First-principles data

The reaction O-H* + Hf(NMe2)4 → O-Hf(NMe2)3* + HNMe2 (Hf(NMe2)4 = tetrakis(dimethylamido)hafnium) at a full inhibitor layer of butyltrihydroxysilane (bound by Si(nBu)(OH)3 + OH* → SiC4H11O3* + H2O; 4.2 per nm²), less one molecule per cell, on amorphous HfO$_{2}$ with 6.7 OH/nm² (1.19 nm² slab cell, gas phase at 10 Pa) was studied in transition-state theory on optB88-vdW//r2SCAN+rVV10 (remark: not checked against measurements; one patch of a glass that a learned potential made; the inhibitors move aside, over an unknown barrier; the reference layer relaxed to a lower form; with estimated vibrations), where its log k (base 10, k in s⁻¹) for the surface reaction from the adsorbed state at 250 °C equals -19.7.
The reaction Ru(PhEt)(Et-chd) → RuC16H22(H)* (in which its Ru-C bond parts, with what it took from the surface in brackets; Ru(PhEt)(Et-chd) = (1-ethyl-1,4-cyclohexadiene)(ethylbenzene)ruthenium) on low-cristobalite SiO$_{2}$(101) carrying 4.9 Si-H moieties per nm² (1.63 nm² slab cell, gas phase at 10 Pa) was studied in transition-state theory on optB88-vdW//r2SCAN+rVV10 (remark: r2SCAN+rVV10 missed its lab check on sticking probabilities; a lower path may exist; with estimated vibrations), where its log k (base 10, k in s⁻¹) for the surface reaction from the adsorbed state at 250 °C equals -1.5.